At the LAK level, the S_i^{0} defect in Mo2S3Se in #156 (24-atom cell, chemical potentials of the pure elements) (remark: doubtful: it includes the strain energy of another functional's geometry) shows a formation energy of 4.21 eV. At the PET-OMat-S+D3(BJ) (machine-learned potential) level, the Sn_Te^{0} defect (site 1 of 3) in SnPtS2Te2 in #8 (24-atom cell, chemical potentials of the pure elements) shows a formation energy of 0.16 eV. At the PBEsol level, the V_O^{0} defect (next to 1 Ti and 2 W) in WTiO4 in #30 (24-atom cell, chemical potentials of the pure elements) shows a formation energy of 5.22 eV. According to MACE-MPA-0 (machine-learned potential), the Si_Sn^{0} defect in Sn2GeSiO8 in #12 (36-atom cell, chemical potentials of the pure elements) has a formation energy of -2.39 eV. According to PBEsol, the W_i^{0} defect in WMoO6 in #7 (32-atom cell, chemical potentials of the pure elements) has a formation energy of -0.77 eV. At the PBE level, a neutral Al interstitial in Pb4Al2TaNbO12 in I4/mmm (40-atom cell, from the pure elements) shows a formation energy of 2.24 eV. At the MACE-MPA-0 (machine-learned potential) level, the V_Nb^{0} defect in TiNbRu2 in #225 (32-atom cell, chemical potentials of the pure elements) shows a formation energy of 1.57 eV. According to SevenNet-l3i5+D3(BJ) (machine-learned potential), the In_P^{0} defect (site 2 of 3) in In4Ga2P3As3 in #1 (24-atom cell, chemical potentials of the pure elements) has a formation energy of 1.53 eV. At the PBE+U level, a neutral Sn vacancy in α-Sn in Fd-3m (32-atom cell, from the pure elements) (remark: doubtful: it includes the strain energy of another functional's geometry) shows a formation energy of 1.95 eV. Measurements on Sn (I41/amd) find a vacancy formation energy of 0.51 eV (assignment to single vacancy uncertain). At the SevenNet-l3i5 (machine-learned potential) level, a neutral N vacancy (site 1 of 2) in BN in P-6m2 (36-atom cell, B-rich) (remark: doubtful: it includes the strain energy of another functional's geometry) shows a formation energy of 4.04 eV. According to PBEsol, the Cd_Sc^{0} defect in ScCd3 in #194 (24-atom supercell, Cd-rich conditions) has a formation energy of 0.39 eV. According to PBEsol, the V_As^{0} defect in cristobalite-type BAsO4 (30-atom cell, chemical potentials of the pure elements) has a formation energy of 8.57 eV. According to PBEsol, the V_Ge^{0} defect (site 3 of 3) in Ge3Si7 in #1 (30-atom supercell, Ge-rich conditions) (remark: doubtful: it includes the strain energy of another functional's geometry) has a formation energy of 3.61 eV. At the r²SCAN+rVV10 level, the Ni_Al^{0} defect (next to 6 Co and 2 Ni) in Co2Ni3Al5 in #65 (40-atom cell, chemical potentials of the pure elements) (remark: doubtful: it includes the strain energy of another functional's geometry) shows a formation energy of 1.70 eV. According to r2SCAN, a neutral Na vacancy in NaCdSb in Pnma (24-atom cell, from the pure elements) has a formation energy of 1.57 eV. According to PBEsol, a neutral Pd vacancy (site 1 of 2) in Pd3Cu in I4/mmm (32-atom cell, Pd-rich) has a formation energy of 1.45 eV.